Calculated properties

Calculations on HfTaIr₆B₈ in P6̄ with r2SCAN yield a ρ of 15.38 g/cm³, an energy relative to the most stable decomposition products of 80 meV atom⁻¹, an energy of cohesion of 7.11 eV/atom and a density of states at the Fermi level of 0.26 per eV per atom. With r2SCAN+rVV10, we obtain for SrAlH₅ in P2₁2₁2₁ a compression modulus of 44 GPa.